First-principles data

Calculations on tetragonal V₂Ni in P4₂/mnm, tetragonal with Meep, on r²SCAN yield a contrast of the mask's dense lines of 92.0 % and a mask's difference in best focus between two pitches of 13.9 nm. Calculations on monoclinic Hf₂ZrO in Cc, monoclinic with Meep, on r²SCAN+rVV10 yield a contrast of the mask's dense lines of 95.8 % and a mask's difference in best focus between two pitches of 7.2 nm. With Meep, on r²SCAN, we obtain for orthorhombic Ca₇Ga₃N₂ in Cmmm, orthorhombic a contrast of the mask's dense lines of 95.3 % and a mask's difference in best focus between two pitches of 16.2 nm. Calculations on Sr2PdO3 in Immm with Meep, on r²SCAN with the gap of HSE06 yield a contrast of the mask's dense lines of 100 % and a mask's difference in best focus between two pitches of 12.4 nm. With Meep, on r²SCAN+rVV10, we obtain for cubic Ba₃BiO in Pm3̄m, cubic a contrast of the mask's dense lines of 95.6 % and a mask's difference in best focus between two pitches of 12.6 nm. With Meep, on r²SCAN, we obtain for tetragonal Co₂Ni₃ in I4/mmm, tetragonal a contrast of the mask's dense lines of 96.3 % and a mask's difference in best focus between two pitches of 6.9 nm. With Meep, on r²SCAN, we obtain for orthorhombic Y₄ZnGa₃ in Imm2, orthorhombic a contrast of the mask's dense lines of 92.7 % and a mask's difference in best focus between two pitches of 9.0 nm. With Meep, on r²SCAN+rVV10, we obtain for tetragonal Sc₂BiO in P4/nmm, tetragonal a contrast of the mask's dense lines of 93.8 % and a mask's difference in best focus between two pitches of 9.0 nm. Calculations on rhombohedral Sm₂Rh₃Ge in R3̄m, rhombohedral with Meep, on r²SCAN yield a contrast of the mask's dense lines of 93.4 % and a mask's difference in best focus between two pitches of 9.1 nm. Calculations on HfTi2N in C2/m with Meep, on r²SCAN yield a contrast of the mask's dense lines of 94.7 % and a mask's difference in best focus between two pitches of 7.4 nm. Calculations on CrB-type YSi in Cmcm, orthorhombic with Meep, on r²SCAN yield a contrast of the mask's dense lines of 92.5 % and a mask's difference in best focus between two pitches of 8.5 nm. With Meep, on r²SCAN, we obtain for La9In3C2 in P4/mmm a contrast of the mask's dense lines of 93.5 % and a mask's difference in best focus between two pitches of 13.8 nm. With Meep, on r²SCAN, we obtain for MnCo3Ga4 in P4/mmm a contrast of the mask's dense lines of 95.1 % and a mask's difference in best focus between two pitches of 5.3 nm. Calculations on monoclinic Sr₃CaPd in Cm, monoclinic with Meep, on r²SCAN yield a contrast of the mask's dense lines of 96.4 % and a mask's difference in best focus between two pitches of 15.8 nm. With Meep, on r²SCAN, we obtain for orthorhombic MnFe₅Co₆ in Immm, orthorhombic a contrast of the mask's dense lines of 94.5 % and a mask's difference in best focus between two pitches of 12.6 nm. Calculations on monoclinic Na₃Mn₄Te₆ in C2/m, monoclinic with Meep, on r²SCAN yield a contrast of the mask's dense lines of 97.2 % and a mask's difference in best focus between two pitches of 5.3 nm. Calculations on orthorhombic LiTi₃N₄ in Cmmm, orthorhombic with Meep, on r²SCAN yield a contrast of the mask's dense lines of 98.9 % and a mask's difference in best focus between two pitches of 6.7 nm. With Meep, on r²SCAN, we obtain for orthorhombic Mn₂Co in Cmcm, orthorhombic a contrast of the mask's dense lines of 93.1 % and a mask's difference in best focus between two pitches of 13.1 nm. With Meep, on r²SCAN, we obtain for orthorhombic Co₅Ga₆ in Immm, orthorhombic a contrast of the mask's dense lines of 94.0 % and a mask's difference in best focus between two pitches of 5.9 nm. Calculations on orthorhombic Th₂Au₃Al₄Si₂ in Cmmm, orthorhombic with Meep, on r²SCAN yield a contrast of the mask's dense lines of 93.0 % and a mask's difference in best focus between two pitches of 10.1 nm. With Meep, on r²SCAN, we obtain for orthorhombic MnPtZn₂ in Pmmn, orthorhombic a contrast of the mask's dense lines of 93.6 % and a mask's difference in best focus between two pitches of 9.5 nm. With Meep, on r²SCAN, we obtain for orthorhombic Mg₃Pd₄Au in Pmmm, orthorhombic a contrast of the mask's dense lines of 95.7 % and a mask's difference in best focus between two pitches of 11.1 nm. Calculations on cubic NiCu₇ in Fm3̄m, cubic with Meep, on r²SCAN yield a contrast of the mask's dense lines of 94.1 % and a mask's difference in best focus between two pitches of 12.5 nm. With Meep, on r²SCAN, we obtain for rhombohedral Mg₂ZnAl₃ in R3̄m, rhombohedral a contrast of the mask's dense lines of 94.8 % and a mask's difference in best focus between two pitches of 20.2 nm. With Meep, on r²SCAN+rVV10, we obtain for tetragonal ordered InSb₀.₅As₀.₅ in P4̄m2, tetragonal a contrast of the mask's dense lines of 92.2 % and a mask's difference in best focus between two pitches of 14.2 nm. With Meep, on r²SCAN, we obtain for orthorhombic LaNi₃In₆ in Pmmn, orthorhombic a contrast of the mask's dense lines of 92.4 % and a mask's difference in best focus between two pitches of 14.7 nm. With Meep, on r²SCAN, we obtain for orthorhombic FeIr₆Ga₅ in Immm, orthorhombic a contrast of the mask's dense lines of 99.3 % and a mask's difference in best focus between two pitches of 7.8 nm. Calculations on D023 HfAl₃ in I4/mmm, tetragonal with Meep, on r²SCAN yield a contrast of the mask's dense lines of 91.1 % and a mask's difference in best focus between two pitches of 13.0 nm. With Meep, on r²SCAN, we obtain for CaGdSb in I4/mmm a contrast of the mask's dense lines of 93.1 % and a mask's difference in best focus between two pitches of 10.6 nm. Calculations on orthorhombic LaPdSn₃ in Cmmm, orthorhombic with Meep, on r²SCAN yield a contrast of the mask's dense lines of 92.8 % and a mask's difference in best focus between two pitches of 12.0 nm. Calculations on Rh2Cu3 in R-3m with Meep, on r²SCAN+rVV10 yield a contrast of the mask's dense lines of 93.6 % and a mask's difference in best focus between two pitches of 13.2 nm.